Computed values

- RbHgBiBr6 (space group P312), (11-20) surface, 11.0 Å film: DFT (LDA) (remark: doubtful: it includes the strain energy of another functional's geometry) surface energy σ 0.26 J/m²
- GaNiY(010) surface (space group No. 62), 6.4 Å film: SevenNet-0 (machine-learned potential) surface energy σ 1.14 J/m²
- CoMn8(101) surface (space group No. 139), 9.4 Å film: MEAM (force field) surface energy σ 1.61 J/m²
- TiWNi2Si2 (space group P21/m), (010) surface, 3.6 Å film: DFT (r2SCAN) surface energy σ 2.48 J/m²
- TiLi2N2(11-20) surface (space group No. 164), 6.1 Å film: HSE12s (remark: doubtful: it includes the strain energy of another functional's geometry) surface energy σ 1.57 J/m²
- BaBi2O6 (space group P-31m), (10-11) surface, 14.8 Å film: DFT (LDA) surface energy σ 0.80 J/m²
- Ta2Y2C3(001) surface (space group No. 12), 16.3 Å film: DFT (PBEsol) surface energy σ 1.98 J/m²
- Au4Rb3Cs(10-10) surface (space group No. 166), 8.3 Å film: PET-OMat-S (machine-learned potential) surface energy σ 0.15 J/m²
- PtCo(101) surface (space group No. 141), 10.0 Å film: hybrid DFT (HSE06) (remark: doubtful: it includes the strain energy of another functional's geometry) surface energy σ 1.65 J/m²
- VSnO4 (space group I41md), (110) surface, 6.9 Å film: DFT (LDA) (remark: doubtful: it includes the strain energy of another functional's geometry) surface energy σ 1.07 J/m²
- PdSr2O4(010) surface (space group No. 55), 4.9 Å film: HISS+SOC (remark: doubtful: it includes the strain energy of another functional's geometry) surface energy σ 1.64 J/m²
- Sc2LaNO2(11-20) surface (space group No. 164), 4.8 Å film: hybrid DFT (HSE06) (remark: doubtful: it includes the strain energy of another functional's geometry) surface energy σ 1.83 J/m²
- IrTi2Ge2(001) surface (space group No. 12), 8.4 Å film: PET-OMat-S (machine-learned potential) surface energy σ 1.23 J/m²
- PdY2Ge(110) surface (space group No. 11), 10.0 Å film: PET-MAD-S 1.6 (machine-learned potential) surface energy σ 1.53 J/m²
- Bi2S2Se (space group Immm), (010) surface, 13.8 Å film: MACE-MPA-0+D3(BJ) (machine-learned potential) surface energy σ 0.34 J/m²
- Cu3Ni8(100) surface (space group No. 12), 3.8 Å film: EAM (force field) surface energy σ 3.29 J/m²